Calculated properties

DFT-HSE06 gives Ag2MgSiSe4 (space group No. 121) (-3% strain applied along the [001] axis) a mean transverse strain of 1.194 %. DFT-r2SCAN predicts that ScAgO2 (space group No. 166) (remark: without LO-TO splitting) has a highest zone-center phonon of 587 cm⁻¹. DFT-PBEsol predicts that Bi2SnZnK2 (space group No. 156) has a lowest optical phonon at the zone centre (negative if imaginary) of 13.24 cm⁻¹. DFT-PBEsol gives ZnCdMg2O4 (space group No. 121) ((001) plane strained biaxially by +2.4%) a static dielectric constant of 8.3.